{"formula": "monoclinic HfO2", "case": "Tc substituting for Hf, N↑ − N↓ equivalent to 1 μB at q = -4 and 0 μB at q = -5", "xc": "HSE06 + one-dimensional multiphonon theory", "remark": "one charge is never the lowest (negative U); the repulsion is overstated; such values missed their lab check badly, and real capture can be far faster", "direct MPE electron capture cross section at 300 K (initial charge -4) [cm²]": 6.7e-22, "direct MPE electron capture cross section at 150 K (initial charge -4) [cm²]": 7e-24, "direct MPE electron capture cross section at 450 K (initial charge -4) [cm²]": 5.4e-21, "C_n (300 K, direct multiphonon capture, defect charge q = -4 before capture) [cm³/s]": 6.2e-15, "local Arrhenius activation energy of the electron-capture cross-section σ_n at about 300 K, trap charge -4 before capture [eV]": 0.15}
{"formula": "wurtzite AlN co-doped with Ca (8.33% of cation sites) and Zr (8.33% of cation sites)", "case": "(0001) film, -3% epitaxial strain, one Al40Ca4Zr4N48 SQS supercell, single-domain state", "xc": "LDA", "remark": "the same calculation in r2SCAN+rVV10 missed its lab check", "d33,eff of a clamped film along the film normal [pm/V]": 3.40}
{"formula": "the reaction CH2NH2* → CH2NH* + H* on N/Ti-terminated TiN(100)", "xc": "optB88-vdW//rev-vdW-DF2", "remark": "not checked against measurements", "reaction energy at infinite separation of the adsorbed species [eV]": 0.69}
{"formula": "β-Ga2O3", "sg": "C2/m, #12", "case": "interstitial N atom, total magnetization (μB): 1 for q = 0, 0 for q = -1, metastable minimum for q = 0", "xc": "r2SCAN + one-dimensional multiphonon theory with HSE06 coupling", "remark": "the carrier changes its orbital on the way; such values missed their lab check badly, and real capture can be far faster", "direct MPE electron capture cross section at 300 K (initial charge 0) [cm²]": 1.2e-16}
{"formula": "gaseous i-Si4H10", "case": "name: isotetrasilane", "xc": "r2SCAN-D4//ωB97X-D3(BJ)", "remark": "this method's mean absolute error is over its lab check's limit", "vertical IE [eV]": 9.58}
{"formula": "anatase TiO2(101) after fluorination to 10.3 F nm⁻²", "case": "ligand transfer F* + Si(CH3)4 → CH3* + SiF(CH3)3, which hands CH3 to a top Ti atom (originally bonded to 4 O and 2 F), periodic surface cell, 1.16 nm² in area", "xc": "r2SCAN+rVV10", "remark": "not checked against measurements", "adsorption energy E_ads prior to reaction, with negative values for exothermic adsorption [eV]": -0.35, "ΔE (separated reactants → separated products) [eV]": 0.31, "reaction energy from the separated reactants to the adsorbed products, before desorption [eV]": -0.07, "desorption energy of the product molecule [eV]": 0.37}
{"formula": "the gas-phase dissociation GaCl2(NH3)⁻ (in loosely held pieces) → GaCl(NH3) + Cl⁻", "xc": "ωB97M-V//ωB97X-D3(BJ)", "remark": "not checked against measurements", "dissociation energy at 0 K [eV]": 1.38}
{"formula": "MgO", "sg": "Fm-3m, #225", "case": "shear plane (001), shear direction [100], remaining stresses zero", "xc": "r2SCAN", "deformation energy (21% strain in shear) [meV per atom]": 191.3, "deformation energy (24.5% strain in shear) [meV per atom]": 251.2, "deformation energy (26.2% strain in shear) [meV per atom]": 281.0, "deformation energy (28% strain in shear) [meV per atom]": 309.6}
{"formula": "diamond (C)", "case": "substitutional Cu, charge state 0, 3 unpaired spins", "xc": "HSE06", "remark": "from a small supercell, whose images affect the defect strongly", "Cu self-force constant (same in all directions) [eV/Å²]": 31.5}
{"formula": "interstitial C at the coincidence interface of Si-terminated NiSi2(111) with Ti-terminated TiN(111)", "case": "solute at the most stable interstitial site, one per 0.88 nm², 7:12 coincidence cell, 10.9° rotation, TiN strained by -2.8% and -2.8%", "xc": "r2SCAN", "remark": "not checked against measurements; an idealized interface, with no sites tried inside the TiN", "energy of the segregated solute minus that of the solute at an interstitial site in bulk NiSi2 [eV]": -2.39}
{"formula": "[Nb(O2)3(H2O)]- (solvent: water)", "case": "roughly capped octahedral, singlet, ligand bound by 6 O; ligand, in any protonation state: peroxide", "xc": "B3LYP-D4/C-PCM with no outer waters", "shortest Nb–O(ligand) bond length [Å]": 1.949, "longest bond length from Nb to the ligand's O [Å]": 2.005, "Nb–O(H2O) bond length [Å]": 2.229}
{"formula": "Nb in place of one Si atom 4.6 Å below the Si-terminated NiSi2(111) surface", "xc": "BEEF-vdW on rescaled rev-vdW-DF2 geometries", "remark": "the same calculation in rev-vdW-DF2 missed its lab check on pure metals", "substitution energy of Nb for Si relative to bulk Nb and bulk Si [eV]": 0.65}
{"formula": "O_i in a-In-Ga-O (In:Ga = 2:1)", "case": "at a site where it rests at charge 0 as a peroxide ion, with O bonded to Ga at 2.03 Å, In at 2.17 Å, In at 2.58 Å, and O bonded to Ga at 2.13 Å, In at 2.23 Å, Fermi level at the conduction band minimum, against ½O2", "xc": "HSE06", "remark": "a learned potential made the glass; not checked against measurements, and a related check on crystals missed; a single hole may be bound too weakly; one site in one model", "defect formation energy E^f[X^q] for q = -1 [eV]": 0.97}
{"formula": "Si(001)-(2×1) with H on the surrounding sites and one C atom in the nearest non-bonded equivalent top-layer site", "case": "reaction Cl* + H* → HCl(g) (recombinative desorption) at the two atoms of one dimer (Si-Cl and Si-H), slab model with a 2.36 nm² lateral cell", "xc": "r2SCAN+rVV10", "remark": "the saddle may be that of another motion", "transition-state interatomic distance of the Cl–H bond made in the reaction [Å]": 1.32, "R(Si-H) in the transition-state geometry, bond broken [Å]": 2.45, "R(Si-Cl) in the transition-state geometry, bond broken [Å]": 3.29, "lower bound on the imaginary frequency of the transition state [cm-1]": 19}
{"formula": "bare Ru(0001)", "case": "tetrakis(dimethylamido)hafnium adsorbed on a full inhibitor layer of ethanol (bound by EtOH → C2H5O* + ½ H2; 5.7 per nm²), less one molecule per cell,, 1.57 nm² cell", "xc": "optB88-vdW//r2SCAN+rVV10", "remark": "not checked against measurements; the inhibitors move aside, over an unknown barrier", "E_ads of the molecule (negative = bound) [eV]": -0.66}
{"formula": "Al(N(CH3)2)3 adsorbed on Al-terminated θ-CuAl2(001)", "xc": "optB88-vdW//rev-vdW-DF2", "remark": "the same calculation in rev-vdW-DF2 missed its lab check", "surface binding energy of the adsorbate, E_b (negative if bound) [eV]": -2.80, "formation energy w.r.t. Al(s) + CH4(g) + NH3(g) + H2(g) [eV]": 1.83}
{"formula": "rutile TiO2 with 1 Al for Ti and 1 F for O in 8 formula units", "case": "lowest arrangement found, (001) film at 0% biaxial strain, space group Cm", "xc": "PBEsol", "remark": "not checked against measurements", "lowest non-acoustic phonon frequency at the gamma point (24-atom cell, LO-TO splitting omitted) [cm-1]": 63, "highest long-wavelength optical phonon frequency (24-atom cell, no longitudinal-transverse splitting) [cm-1]": 810}
{"formula": "wurtzite AlN co-doped with Mg (4.17% of cation sites) and Ge (4.17% of cation sites)", "case": "0 GPa, Al44Mg2Ge2N48 quasirandom supercell, single configuration, one polar domain", "xc": "r2SCAN+rVV10", "remark": "this method missed its lab check", "piezoelectric strain coefficient d33 [pm/V]": 5.1, "piezoelectric strain coefficient d31 [pm/V]": -2.1, "piezoelectric strain coefficient d15 [pm/V]": -2.7, "effective piezoelectric coefficient d33,f of a clamped film along c [pm/V]": 3.95}
{"formula": "amorphous-phase Rh65O35", "case": "melt-and-quench method", "xc": "LDA on PBEsol geometries", "remark": "a learned potential made the glass", "g(E_F) [states/(eV atom)]": 1.0}
{"formula": "Al single atom on free-standing 1L h-BN with a four-atom vacancy cluster (one N plus three neighbours) terminated by 6 H, one per rim atom", "xc": "RPBE on r2SCAN+rVV10 geometries", "remark": "the same calculation in r2SCAN+rVV10 missed its lab check", "binding strength at the deepest site, measured from the isolated atom (positive if bound) [eV]": 0.12, "relative energy of the permeation transition state (reference: isolated atom) [eV]": 1.01, "energy change from an adatom on the pristine sheet to the most stable site [eV]": -0.16, "energy of the penetration transition state referenced to the adatom on the pristine sheet [eV]": 0.97}
{"formula": "a-InGaZnO4 cooled at a rate of 270 × 10¹² K/s", "case": "hydroxyl's O at interstitial H (charge -1; with two electrons trapped on metals)", "xc": "LAK ΔSCF on r2SCAN geometries", "remark": "a learned potential made the glass; without the cell's charged background, about 0.2 eV higher per unit of positive charge; some sites may ionize in a larger cell; some sites aren't minima in HSE06; most sites include a lasting rearrangement of the glass; most sites are probably less stable than at charge +1", "O 1s core-level shift (CLS) averaged over 32 sites and referenced to the mean O binding energy in the defect-free film [eV]": 1.28, "E_b(O 1s, lowest of 32 sites) − E_b(O 1s, defect-free film mean) [eV]": 0.09, "highest O 1s core-level shift among 32 sites, relative to the mean O 1s binding energy of the defect-free film [eV]": 2.25, "mean core-level binding-energy shift ΔE_B of O 1s (3 sites bonded to 2 Ga and 1 Zn, zero at the O average of the defect-free film) [eV]": 1.99, "site-averaged O 1s CLS in 2-fold indium coordination (4 sites, site BE minus mean O BE in the defect-free film) [eV]": 0.45, "mean core-level binding-energy shift ΔE_B of O 1s (5 sites bonded to 2 In and 1 Zn, zero at the O average of the defect-free film) [eV]": 1.07}
{"formula": "N/Ni(100) with 8.3 N atoms nm⁻² adsorbed on the originally clean surface", "case": "reaction 1/2 N2(g) → N(surface), periodic surface cell, 0.96 nm² in area", "xc": "rev-vdW-DF2//r2SCAN+rVV10", "remark": "r2SCAN+rVV10 missed its lab check; its electronic state is in doubt", "mean energy of reaction for building up this coverage from zero [eV]": -0.90, "interval-averaged reaction energy (coverage from 4.2/nm² to the current coverage) [eV]": -0.68}
{"formula": "the reaction N2H4* + Br* → NH2NH* + HBr* on Mo(110) precovered with 5.3 Br per nm²", "case": "1.12 nm² cell", "xc": "harmonic transition-state theory on optB88-vdW//rev-vdW-DF2", "remark": "the same calculation in rev-vdW-DF2 missed its lab check on clean surfaces' barriers; the layer rearranges into a higher form than its reference, and a lower one may exist; a lower minimum lies just before the saddle", "log₁₀(k_1/s⁻¹), forward step, per site with θ = 1 for each adsorbed reactant, T = 200 °C": -4.0, "log₁₀(k_1/s⁻¹), forward step, per site with θ = 1 for each adsorbed reactant, T = 300 °C": -1.0, "log₁₀(k_1/s⁻¹), forward step, per site with θ = 1 for each adsorbed reactant, T = 400 °C": 1.1}
{"formula": "one Pt atom on free-standing monolayer 1H-MoSe2 with one Se vacancy in the upper face", "xc": "rev-vdW-DF2 on r2SCAN+rVV10 geometries", "remark": "not checked against measurements", "E_b(top→bottom) through the sheet, referenced to the landing site [eV]": 4.33, "activation energy for passing through the sheet from below, starting from the landing site [eV]": 1.38}